{"compound": "Ge₃Mo₂Si₃W", "space_group": "No. 8", "system": "Nb_{Mo} (next to 6 Ge and 4 Si), sublattice concentration 1/6", "method": "rev-vdW-DF2", "DOS near E_F (about ±0.4 eV) [states/eV per atom]": 0.229}
{"compound": "ScY₂Zn", "space_group": "No. 99", "system": "Lu_{Y} (next to 1 Sc, 8 Y and 4 Zn), sublattice concentration 1/16", "method": "r²SCAN", "DOS near E_F (about ±0.4 eV) [states/eV per atom]": 1.164}
{"compound": "BSe₃Te₄Y₈", "space_group": "No. 166", "system": "I_{Te} (site 1 of 2), sublattice concentration 1/8", "method": "r²SCAN+SOC", "DOS near E_F (about ±0.4 eV) [states/eV per atom]": 0.362}
{"compound": "NaCl-type indium(III) phosphide", "method": "r²SCAN+SOC", "DOS near E_F (about ±0.4 eV) [states/eV per atom]": 0.453}
{"compound": "CdCu₂Yb₅", "space_group": "No. 69", "method": "HSE06", "DOS near E_F (about ±0.4 eV) [states/eV per atom]": 0.483}
{"compound": "In3Al2As5", "space_group": "C2/m", "method": "r²SCAN", "DOS near E_F (about ±0.4 eV) [states/eV per atom]": 0.434}
{"compound": "Nb3WCr8", "space_group": "P3m1", "system": "V substituting for Nb (next to 12 Cr, 3 Nb and 1 W), 1 in 9", "method": "OFR2", "DOS near E_F (about ±0.4 eV) [states/eV per atom]": 1.190}
{"compound": "S₈Se₂Ta₂W₃", "space_group": "No. 1", "system": "Sb_{Ta} (site 2 of 2), sublattice concentration 1/4", "method": "r²SCAN", "remark": "doubtful: the average over energy may be far from the value at the Fermi level itself, and can even change the other way", "DOS near E_F (about ±0.4 eV) [states/eV per atom]": 0.241}